compound  system  functional  remark  oxygen-17 quadrupolar coupling C_Q [MHz]
amorphous In-Ga oxide (In:Ga = 1:5)  O atom (bonded to 3 Ga; 3.56 Å from the defect) at an O vacancy holding two H (charge 0; as two H on metals; the missing O was bonded to 1 In and 2 Ga; nearest metals Ga at 2.0 Å, In at 2.0 Å, Ga at 2.4 Å, Ga at 3.0 Å and Ga at 3.2 Å)  LAK on r²SCAN geometries  such values missed their lab check; a learned potential made the glass  4.49